Simulation summary

a single Ir adatom at an A step (with a square microfacet), with Ta in every second site of its edge, of Ir(111) / r2SCAN+rVV10 (remark: the added element's arrangement is assumed) / minimum Ir distance at the step's foot: 2.55 Å / qB at the foot of the step: -0.34 e / Hirshfeld spin moment, absolute value, at the step's foot: 0.00 μB